First-principles data

Crystal, Symmetry, Method, Remark, Result
HfTiAg2, P4mm, HSE12s, -, N(E) within ~0.2 eV of EF 0.482 states/eV per atom; mean Fermi velocity ⟨vF⟩ 4.641 10⁵ m/s
K2Ta2SeS3, P3m1, r2SCAN, doubtful, total (electronic + ionic) dielectric constant 11.4